Calculated properties

GaAl4N5 (10-11) surface in R3m by r2SCAN+rVV10 (remark: may be polar) -> specific surface energy 3.18 J m-2
Na8Mg9Al6SiP16 in P1 by HSE06 hybrid DFT -> theoretical VBM–CBM gap 2.42 eV
TiSnMoO7 in P21/c by HSE06 hybrid DFT -> theoretical VBM–CBM gap 2.87 eV
VW in Cmmm by r2SCAN meta-GGA -> density 13.46 g cm⁻³, energy relative to the most stable decomposition products 0 meV/atom, cohesive energy Ec 6.40 eV per atom, DOS at the Fermi level 0.81 per eV per atom